First-principles data

Compound & Case & Theory & Remark & Result \\
\hline
Al(Me-amd)(CH₃)₂/IrAl(110) (Al/Ir termination) & Me-amd: N,N'-dimethylacetamidinate & rev-vdW-DF2 & this method missed its lab check on binding energies & Gibbs adsorption energy within the harmonic approximation at 200 °C and 10 Pa -0.26 eV; Gibbs adsorption energy within the harmonic approximation at 300 °C and 10 Pa 0.08 eV \\
aqueous conversion of [Ce(C4H4O6)(OH)(H2O)4]⁺ (dodecahedral, singlet, ligand bound by 1 alcohol OH and 2 carboxyl O, protonated at alcohol O and coordinated alcohol O) to [Ce(C4H4O6)(OH)(H2O)5]⁺ (dodecahedral, singlet, ligand bound by 1 alcohol O and 1 carboxyl O, protonated at alcohol O and carboxyl O) & balanced by liquid water; ligand, in any protonation state: L-tartrate & ωB97M-V/SMD//B3LYP-D4 with no outer waters & not checked against measurements & ΔG°(25 °C) 14.0 kJ/mol \\